First-principles data

DLPNO-CCSD(T)/CBS//B3LYP-D4 plus ωB97M-V/SMD solvation run on aqueous cleavage of the Si-Si bond of SiF3-SiH2CH3 (a cluster model of carbon-doped silicon) by F⁻, 3 additional explicit water molecules, 1 M etchant, associative mechanism (remark: this method missed its lab check) finished: relative free energy ΔG of the adduct IM1 at 25 °C (separated reactants taken as zero) = -12.9 kJ/mol, Gibbs free energy of TS2 (Si–O bond formation) relative to the separated reactants at 25 °C = 15.8 kJ/mol, G(INT2, adduct) − G(separated reactants) at 25 °C = 15.3 kJ/mol, Gibbs energy of the third transition state relative to the separated reactants (Si-Si breaks and H transfer, 25 °C) = 95.4 kJ/mol, ΔG(separated reactants → product complex) at 25 °C = -132.0 kJ/mol
PBE0-D3(BJ)/SMD//B3LYP-D4 run on SiH3-SiH3 + NH3 reaction in water (Si–Si cleavage, cluster model of Si), direct mechanism with no adduct intermediate, 3 additional explicit waters, etchant concentration 1 mol/L (remark: this method missed its lab check) finished: ΔG_INT1 vs. separate reactants (broken bond, new group on the central atom, 25 °C) = 130.7 kJ/mol, ΔG of the second intermediate vs. separated reactants (bond broken, new group bound to the center, 25 °C) = 112.6 kJ/mol, ΔG‡ of TS3 (step with 2 H transfers) with respect to the separated reactants at 25 °C = 108.2 kJ/mol
r2SCAN-D4/SMD//B3LYP-D4 run on H3PO4 attack on a TaO(OH)2-OTaO(OH)2 cluster representing Ta2O5 with Ta–O bond rupture in aqueous medium, plus 3 explicit H2O, etchant conc. 1 M, route beginning with attachment of the incoming group to the metal (remark: this method missed its lab check; includes the metal's uptake of water; the metal may hold too few waters; forms with a further bridge, which can be much lower, were left out) finished: ΔG(INT1) at 25 °C relative to separated reactants (scissile bond intact, incoming non-water ligand coordinated to the metal) = -121.8 kJ/mol, ΔG(separated reactants → TS2) at 25 °C (H transfer) = -95.8 kJ/mol
ωB97M-V/C-PCM//B3LYP-D4 run on the aqueous cleavage of the Si-Si bond of Si(SiH3)(SnH3)(OH)-SiH3 (a cluster model of SiGeSn) by HF2⁻, 3 further explicit waters, etchant at 1 mol/L, associative path (remark: this method missed its lab check) finished: relative free energy ΔG of the adduct IM1 at 25 °C (separated reactants taken as zero) = 14.0 kJ/mol, ΔG of the second intermediate vs. separated reactants (bond broken, new group bound to the center, 25 °C) = 67.5 kJ/mol, Gibbs free energy change at 25 °C from the isolated reactants to the third transition state (transfer of hydrogen) = 71.7 kJ/mol